First-principles data

Calculations on CH3CC(a) → CH3C(a) + C(a) on the ruthenium (10-11) surface with rev-vdW-DF2 yield a r‡(C–C), breaking bond of 1.88 Å, a magnitude of the imaginary vibrational wavenumber at the saddle point, slab kept rigid of 384 1/cm, a net Bader charge on the adsorbate in the activated complex of -0.93 e and a ZPE correction to the forward barrier of -0.06 eV.

Calculations on the reaction cyclo[CCCHCHCCHCHCH]* → CCHCHCHCCHCHC* on Rh(111) with rev-vdW-DF2 yield a r‡(C–C), breaking bond of 1.95 Å, a magnitude of the imaginary vibrational wavenumber at the saddle point, slab kept rigid of 526 1/cm, a net Bader charge on the adsorbate in the activated complex of -0.64 e and a ZPE correction to the forward barrier of -0.05 eV.

Calculations on the reaction CCHC* → CHC* + C* on Ir(211) with rev-vdW-DF2 yield a r‡(C–C), breaking bond of 2.23 Å, a magnitude of the imaginary vibrational wavenumber at the saddle point, slab kept rigid of 353 1/cm, a net Bader charge on the adsorbate in the activated complex of -0.76 e and a ZPE correction to the forward barrier of -0.08 eV.

Calculations on the dissociation step *CCHCHCHCHC → *CHCHCHC + *CHC on the (110) facet of Mo with rev-vdW-DF2 yield a r‡(C–C), breaking bond of 1.91 Å, a magnitude of the imaginary vibrational wavenumber at the saddle point, slab kept rigid of 350 1/cm, a net Bader charge on the adsorbate in the activated complex of -2.72 e and a ZPE correction to the forward barrier of -0.09 eV.